When BiCdO3 in R3 is calculated with vdW-DF3-opt2, the energy gain from the polar distortion is 27.0 meV per atom and the polarization switching barrier is 37.4 meV per atom.
We ran PBEsol on Sr2AgGaI in R3m and found that its 300 K nanowire resistivity for a square cross section 8 nm on a side is 45.1 μΩ cm.
When platinum(IV) selenide in P6_3mc is calculated with r2SCAN+rVV10, the ρ_calc is 8.90 g cm⁻³, the decomposition energy ΔE_d (compound minus competing phases) is -105 meV per atom and the atomisation energy per atom is 4.28 eV atom⁻¹. Measurements on PtSe2 (P-3m1) find a density of 9.53 g/cm³.
We ran r2SCAN on iridium diarsenide in Fm-3m and found that its E_form is -0.2 eV atom⁻¹.
When Ca6SnN2Se in P4/mmm is calculated with HSE06, the cell volume per atom is 23 Å³ per atom.
When ThTiBr4Cl4 in C2 is calculated with r2SCAN+rVV10, the ρ_calc is 3.99 g cm⁻³, the decomposition energy ΔE_d (compound minus competing phases) is 91 meV per atom and the atomisation energy per atom is 4.12 eV atom⁻¹.
When Hg2CdSe in P4/mmm is calculated with r2SCAN+rVV10, the ρ_calc is 9.89 g cm⁻³, the decomposition energy ΔE_d (compound minus competing phases) is 212 meV per atom, the atomisation energy per atom is 1.53 eV atom⁻¹ and the density of states at the Fermi level is 0.18 per eV per atom.
We ran r2SCAN on monoclinic nickel diphosphide in C2/c and found that its calculated E_P at the smallest direct gap is 2.13 eV and its calculated offset of the absorption edge above E_g is 0.05 eV.
When Li2CaY4Cu3 in P4/mmm (element: Ca) is calculated with a learned potential, harmonic, on a structure that the potential relaxed and DFT didn't, the frequency of the softest zone-centre optic mode with a machine-learning interatomic potential (negative when imaginary) is 40 cm⁻¹, the MLIP highest zone-center phonon frequency without the non-analytical correction is 315 cm⁻¹, the lowest cell-doubling zone-boundary phonon frequency (MLIP, imaginary modes shown as negative) is 17 cm⁻¹, the wavenumber of the largest imaginary mode from a machine-learned force field (written as negative, 0 if absent) is 0 cm⁻¹, the maximum phonon frequency (machine-learning potential) is 320 cm⁻¹ and the average vibrational frequency calculated with a machine-learned force field is 141 cm⁻¹.
When PtHf2N2Br4 in C2/m is calculated with r2SCAN+rVV10, the E_form is -1.4 eV atom⁻¹.
When K2AuP in Cmcm is calculated with r2SCAN, the optical dielectric constant calculated with r2SCAN is 6.30.
When LaYCF in P-3m1 is calculated with r2SCAN+rVV10, harmonic, the lowest optical phonon frequency ω_opt(Γ) in r2SCAN (< 0 if imaginary) is 49 cm⁻¹, the highest q = 0 phonon frequency from the analytic part of the r2SCAN dynamical matrix is 516 cm⁻¹, the lowest cell-doubling phonon frequency (r2SCAN, negative if imaginary) is 9 cm⁻¹, the r2SCAN imaginary soft-mode frequency (most negative value, 0 if none) is 0 cm⁻¹, the highest phonon frequency calculated with r2SCAN is 518 cm⁻¹ and the average phonon frequency ⟨ω⟩ calculated with r2SCAN is 236 cm⁻¹.
We ran PBEsol on La7Lu in Fm-3m and found that its PBEsol orientation-averaged coefficient of linear thermal expansion α at 300 K in the full quasiharmonic approximation is 7.7 ×10⁻⁶ K⁻¹ and its magnitude ratio of negative to positive mode contributions to the CTE at 300 K (PBEsol) is 13 %.
We ran r2SCAN with spin-orbit coupling on BaNiSi3 in I4mm and found that its average spin splitting at the Fermi level (r2SCAN) is 21 meV.
We ran r2SCAN on LiPdBe2 in Fm-3m and found that its ρ_calc is 5.12 g cm⁻³, its decomposition energy ΔE_d (compound minus competing phases) is 82 meV per atom, its atomisation energy per atom is 3.59 eV atom⁻¹ and its density of states at the Fermi level is 0.30 per eV per atom.
When barium hexaselenodiphosphate(IV) in P2_1/c is calculated with r2SCAN+rVV10, the ρ_calc is 4.70 g cm⁻³, the decomposition energy ΔE_d (compound minus competing phases) is -72 meV per atom and the atomisation energy per atom is 3.99 eV atom⁻¹.